Simulation summary

r2SCAN+rVV10 gives K6AtCl5 (space group C2/m) an effective mass of electrons of 0.41 m0.

r²SCAN predicts that CaMg₇Zn₅ (space group Imm2, No. 44) has a reflectivity (450 nm) of 79 %, a reflectivity (550 nm) of 80 %, a reflectivity (633 nm) of 79 % and a reflectivity (650 nm) of 79 %.

r²SCAN gives CaAuZnAl₂ (space group Imm2, No. 44) a density of states at the Fermi energy including spin-orbit interaction of 0.39 per eV per atom.

r²SCAN gives LaAg₂Sn₂ (space group P4/nmm, No. 129) an ε′(633 nm) of -0.76 and a dielectric loss factor ε″ at 633 nm wavelength of 19.

r²SCAN gives CoNi₂Cu (space group Pmmm, No. 47) an avg. Bader charge (Co) of 0.20 e, an avg. Bader charge (Ni) of -0.10 e and an avg. Bader charge (Cu) of 0.00 e.

r2SCAN+rVV10 shifted to the HSE06 gap predicts that CaPuCl₆ (space group R3̄, No. 148) has an ordinary refractive index at 589 nm of 1.85 and a refractive index for 589 nm light polarised parallel to the c-axis of 1.91.

r2SCAN+U gives YBiCr₂O₆ (space group R3, No. 146) an effective density of states at the valence band edge at room temperature of 4.7e+20 cm^-3, an E(VB) − E(VB−1) in the spin channel of the valence-band maximum of 0.12 eV and an E_VBM − E_VBM(opposite spin) of 0.03 eV.

r2SCAN+U predicts that MgFeO(PO₄) (space group Cc, No. 9) has a mean Mg Bader volume of 5.2 Å3, a mean Fe Bader volume of 7.8 Å3, a mean P Bader volume of 2.8 Å3 and a mean O Bader volume of 14.5 Å3.